Calculated properties

compound  symmetry  theory  result
Ba2PtGa  R3m, No. 160  r²SCAN  cell volume per atom 39.1 Å^3/atom
Sr3HfTi2Pt6  Cmmm, No. 65  PET-OMat-S (machine-learned potential)  shear modulus (VRH average) 32.62 GPa; VRH-averaged elastic modulus E 87.30 GPa; highest Γ-point phonon frequency of the simulation cell 234.5 cm^-1; SrHfPt2–SrTiPt2 mixing energy (P4/mmm endmembers as reference) 5.011 meV/atom; Hill-averaged Poisson ratio 0.338; polycrystalline P-wave velocity 3.424 km s⁻¹
AgHg2BS4  Pmn21, No. 31  PET-MAD-S 1.6 (machine-learned potential)  cell volume per atom 20.8 Å^3/atom
Hg4ZnSe2Te3  R3m, No. 160  PET-OMat-S (machine-learned potential)  lowest q = 0 optical phonon frequency ν_opt (minus sign if imaginary) 17.36 cm^-1